DFT (PBEsol) predicts that a neutral Se-on-Sb antisite defect (site 1 of 2) in rhombohedral GeSb2Se4 [R3m] (28-atom supercell, referenced to the pure elements) (remark: doubtful: it includes the strain energy of another functional's geometry) has an energy of formation of 1.29 eV. DFT-LDA gives a (10-10)-oriented trigonal CoNi2Si6 surface [P-3m1] (9.8 Å thick layer) a D(E) averaged from about 0.2 eV below to about 0.2 eV above EF of 0.329 states/eV per atom.